bilayer of GaSe-type Ga2SSe (S-Ga-Ga-Se from the bottom) on H-MoTe2 in AbA BccB stacking, stacking sequence read from the bottom up, capital letters denote anions, lattice-matched by strain by rev-vdW-DF2 (remark: not checked against measurements; sensitive to the choice of valence shells) → van der Waals gap (distance between facing atomic planes) 3.252 angstrom
bilayer with HfSe₂ below and SnSSe above, AbC AcB stacking, SnSSe layered S-Sn-Se from the bottom, stacking sequence read from the bottom up, capital letters denote anions, lattice-matched by strain by optB86b-vdW (remark: not checked against measurements; rough, as the gap is nearly or fully closed; sensitive to the choice of valence shells) → van der Waals gap (distance between facing atomic planes) 2.987 angstrom
CdI₂-structured PbCl₂ homobilayer in antiparallel AbC AcB stacking, sites labeled bottom to top, uppercase for anions and lowercase for cations by optB86b-vdW (remark: not checked against measurements) → van der Waals gap (distance between facing atomic planes) 2.683 angstrom, potential step (top vacuum minus bottom vacuum) -75.9 mV, wavenumber of the rigid-layer shear mode 18.0 cm⁻¹, rigid-layer breathing mode frequency 25.9 cm⁻¹, difference in mean electrostatic potential at the atomic sites (upper layer minus lower) -76.7 mV
a parallel bilayer of GaSe in AbbA BccB stacking, at +4% biaxial strain, sites lettered from the bottom, anions in capitals by r²SCAN+rVV10 (remark: not checked against measurements) → van der Waals gap (distance between facing atomic planes) 3.218 angstrom, potential step (top vacuum minus bottom vacuum) -9.2 mV, wavenumber of the rigid-layer shear mode 14.4 cm⁻¹, rigid-layer breathing mode frequency 25.3 cm⁻¹, difference in mean electrostatic potential at the atomic sites (upper layer minus lower) -10.9 mV, net number of electrons transferred per unit area from the lower layer to the upper layer 0.62 ×10¹² cm⁻²
bilayer with HfS₂ below and HfSSe above, AbC AcB stacking, HfSSe layered S-Hf-Se from the bottom, stacking sequence read from the bottom up, capital letters denote anions, lattice-matched by strain by rev-vdW-DF2 (remark: not checked against measurements; sensitive to the choice of valence shells) → van der Waals gap (distance between facing atomic planes) 3.022 angstrom
a bilayer of PtSSe (Se-Pt-S from the bottom) on PtSSe (S-Pt-Se from the bottom) in AbC AbC stacking, sites lettered from the bottom, anions in capitals by r²SCAN+rVV10 (remark: not checked against measurements) → van der Waals gap (distance between facing atomic planes) 3.080 angstrom, wavenumber of the rigid-layer shear mode 16.0 cm⁻¹, rigid-layer breathing mode frequency 22.1 cm⁻¹
P-InS/SnSe₂ with GaSe-type InS above SnSe₂, AbC AbbA stacking, stacking sequence read from the bottom up, capital letters denote anions, lattice-matched by strain by r²SCAN+rVV10 (remark: not checked against measurements) → van der Waals gap (distance between facing atomic planes) 3.073 angstrom, potential step (top vacuum minus bottom vacuum) 6.4 mV, wavenumber of the rigid-layer shear mode 14.9 cm⁻¹, rigid-layer breathing mode frequency 25.5 cm⁻¹, net number of electrons transferred per unit area from the lower layer to the upper layer -0.23 ×10¹² cm⁻²